Computed values

crystal  system  method  electron effective mass m* [m₀]
spinel zinc gallium oxide  +1.6% uniaxial strain along [001], other dimensions held  GLLB-SC  0.28